Simulation summary

K2GdO3 (space group P2/m) by DFT-r2SCAN -> net magnetic moment μ 0.0 Bohr magnetons per atom
CsOsF6 (space group F-43m) by DFT-r2SCAN -> volumetric mass density 3.80 g/cm3, formation energy ΔEcp relative to the most competing phases 41 meV atom⁻¹, atomization energy per atom 4.15 eV/atom